Simulation summary

an N vacancy near the interface of Si3N4 on Si(111), 5.4 Å into the amorphous Si3N4 from interface 1, at a site bonded to 3 Si by DFT-HSE06 (remark: one site in one model; the defect moves or rebonds away from this site; this method missed its lab check) -> effective correlation energy U (charge 0) -1.49 eV
interstitial O near the interface of amorphous Al2O3 on amorphous In3GaZn2O8, 2.4 Å into the amorphous In3GaZn2O8 from interface 1, bonded to 2 Ga + 1 O at charge +2, bonded to 2 Ga + 1 Zn at charge -2 by HISS (remark: one site in one model; the defect moves or rebonds away from this site; not converged with the cell's size; its depth differs with its charge; the same calculation in HSE06 missed its lab check) -> effective correlation energy U (charge -1) -1.66 eV
C_i near the SiO2/4H-SiC(1-100) interface, 1.0 Å from interface 1 on the a-SiO2 side, q = +2: 1 C + 1 O neighbours, q = -2: 1 O neighbours by HISS (remark: one site in one model; includes a wider rearrangement of the stack; its rebonding leaves an atom further out short of a bond; the same calculation in HSE06 missed its lab check) -> effective correlation energy U (charge +1) 2.04 eV, effective correlation energy U (charge 0) 1.11 eV, effective correlation energy U (charge -1) 0.88 eV
H interstitial near the interface of a-SiO2 and the (010) face of β-phase Ga2O3, 0.0 Å into the β-Ga2O3 from interface 2, bonded to 1 O at charge +1, bonded to 1 Ga at charge -1 by TASK (remark: one site in one model; the H stays a proton, with its electrons on the stack's own atoms; the same calculation in HSE06 missed its lab check) -> effective correlation energy U (charge 0) -0.61 eV
S_O near the a-HfO2/monolayer MoS2 interface, z = 0.9 Å into a-HfO2 (z = 0 at interface 2), bonding neighbors: 3 Hf by r2SCAN+rVV10 (remark: one site in one model; a nearby site is lower; a lower state of another sort isn't counted; includes a wider rearrangement of the stack; the same calculation in HSE06 missed its lab check) -> effective correlation energy U (charge +1) -0.79 eV
V_As near the Al2O3/GaAs(001) interface (Ga-terminated GaAs), GaAs side of interface 1 (upper cation-terminated (001) face, against Al2O3), 4.7 Å deep, coordinated by 4 Ga by TASK (remark: one site in one model; the defect moves or rebonds away from this site; the same calculation in HSE06 missed its lab check) -> effective correlation energy U (charge -1) 0.22 eV, effective correlation energy U (charge -2) -0.24 eV
interstitial H near the interface of Hf0.5Zr0.5O2/SiO2 on Si(001), 1.3 Å into the amorphous SiO2 from interface 1, the upper (001) face of Si against SiO2, bonded to 1 Si at charge +1, bonded to 1 Si at charge -1 by TASK (remark: one site in one model; its rebonding leaves an atom further out short of a bond; not converged with the cell's size; its depth differs with its charge; the same calculation in HSE06 missed its lab check) -> effective correlation energy U (charge 0) 0.10 eV
oxygen interstitial close to the amorphous HfO2/amorphous InGaZn4O7 interface, host a-InGaZn4O7, depth from interface 1: 0.5 Å, bonded neighbors: 2 O at q = +2, 2 Hf and 1 Zn at q = -2 by HISS (remark: one site in one model; includes a wider rearrangement of the stack; the defect moves or rebonds away from this site; the same calculation in HSE06 missed its lab check) -> effective correlation energy U (charge -1) -0.67 eV
V_O near the HfO2/InP(001) interface (In-terminated InP), 2.1 Å into the amorphous HfO2 from interface 1, the upper cation-terminated (001) face of InP against HfO2, at a site bonded to 3 Hf by TASK (remark: one site in one model; includes a wider rearrangement of the stack; the carrier is trapped on other atoms nearby; not converged with the cell's size; a lower structure may be missing; the same calculation in HSE06 missed its lab check) -> effective correlation energy U (charge +1) -3.45 eV
interstitial oxygen in amorphous indium gallium zinc oxide (In:Ga:Zn = 10:1:1), site whose q = 0 optimized structure is a peroxide, cation distances 2.23 and 2.25 Å (both In) for one O, 1.97 Å (Zn), 2.26 Å (In) and 2.41 Å (In) for the other by DFT-HSE06 (remark: a learned potential made the glass; not checked against measurements, and a related check on crystals missed; a single hole may be bound too weakly; one site in one model) -> effective correlation energy U -0.53 eV
C_i near the Al2O3/4H-SiC(0001) interface, 1.1 Å inside the a-Al2O3 layer, measured from interface 1 with the Si-face (0001) of 4H-SiC, charge +2: bonded to 1 Al + 2 O, charge -2: bonded to 3 Al + 1 O by DFT-HSE06 (remark: one site in one model; includes a wider rearrangement of the stack; its depth differs with its charge; this method missed its lab check) -> effective correlation energy U (charge 0) 1.08 eV
interstitial hydrogen close to the interface of o-HfO2(100) with amorphous Al2O3, host a-Al2O3, depth from interface 1: 3.6 Å, bonded neighbors: 1 O at q = +1, 2 Al at q = -1 by DFT-HSE06 (remark: one site in one model; includes a wider rearrangement of the stack; this method missed its lab check) -> effective correlation energy U (charge 0) -3.26 eV